Simulation summary

Formula & Space group & System & Theory & Separation of the neighboring fluorine atoms pulled apart most when sheared to 0% strain [Å] & Separation of the neighboring fluorine atoms pulled apart most when sheared to 1.4% strain [Å] & Separation of the neighboring fluorine atoms pulled apart most when sheared to 3.5% strain [Å] & Separation of the neighboring fluorine atoms pulled apart most when sheared to 7% strain [Å] & Separation of the neighboring fluorine atoms pulled apart most when sheared to 10.5% strain [Å] & Separation of the neighboring fluorine atoms pulled apart most when sheared to 14% strain [Å] \\
\hline
barium fluoride (BaF2) & Fm-3m & fluorite-type structure, in shear on (001) along [110], other stresses relaxed & r²SCAN & 3.097 & 3.098 & 3.103 & 3.124 & 3.159 & 3.206 \\